According to DFT-r2SCAN, MgTeO4 [P21/c] has a shear modulus of 96.5 GPa, a Young's modulus of 238 GPa, a Poisson ratio of 0.23, a density of 5.36 g/cm³, a hydrostatic bulk modulus of 146 GPa and a universal anisotropy index of 1.2. According to DFT-r2SCAN, PbPdYb [P-62m, hexagonal] has a shear modulus of 27.9 GPa, a Young's modulus of 74.5 GPa, a Poisson ratio of 0.33, a density of 11.9 g/cm³, a hydrostatic bulk modulus of 72.9 GPa and a universal anisotropy index of 1.0. According to r2SCAN+U, CrAlLi<sub>2</sub>O<sub>4</sub> [P2/m, monoclinic] has a shear modulus of 102 GPa, a Young's modulus of 248 GPa, a Poisson ratio of 0.22, a density of 3.88 g/cm³, a hydrostatic bulk modulus of 143 GPa and a universal anisotropy index of 1.3. According to DFT-r2SCAN, ordered Ta<sub>0.5</sub>Nb<sub>0.5</sub>NiB [Amm2, orthorhombic] has a shear modulus of 157 GPa, a Young's modulus of 393 GPa, a Poisson ratio of 0.25, a density of 10.4 g/cm³, a hydrostatic bulk modulus of 264 GPa and a universal anisotropy index of 0.37.